DFT results

a free-standing (011) film of 8 cation layers cut from polar orthorhombic (Pca21) ZrO2, polar axis c, 1×2 cell, with 3 × (F⁻ added on the positive face and O replaced by F on the negative face) per 76 Å² cell by PBEsol on r2SCAN+rVV10 geometries (remark: not checked against measurements; includes the effect of the field from its faces' net charge; the bare film is only metastable; it may have no barrier to the lower form; only metastable) → E(modified film + released H<sub>2</sub>O) − E(bare film + consumed HF), per pair of charges added to the faces -3.002 eV
a free-standing (100) film of 6 cation layers cut from antipolar orthorhombic (Pbca) HfO2, indexed on a 10.0 × 5.2 × 5.0 Å cell, with 2 NH3 taken up on each face per 26 Å² cell by one-shot HSE06 on r2SCAN+rVV10 orbitals and geometries (remark: not checked against measurements; the bare film is only metastable) → adsorption energy per NH<sub>3</sub> relative to the bare film (negative if favorable) -1.075 eV
substrate-free Hf<sub>0.5</sub>Zr<sub>0.5</sub>O<sub>2</sub> film 8 cation layers thick, cut parallel to the (100) plane of the tetragonal P42/nmc crystal, hkl for a 3.6 × 3.6 × 5.2 Å cell, Hf/Zr planes alternating, 3 × (O → NH) per face per 37 Å² by PBEsol on r2SCAN+rVV10 geometries (remark: not checked against measurements; the bare film is only metastable; it may have no barrier to the lower form; only metastable) → substitution energy relative to the clean slab, per O replaced by NH, with NH<sub>3</sub> as reactant and H<sub>2</sub>O as by-product (negative if exothermic) 0.791 eV